DFT results

HfOS (I4/m, #87) was studied in r2SCAN+rVV10, where its heat of formation equals -2.75 eV atom⁻¹.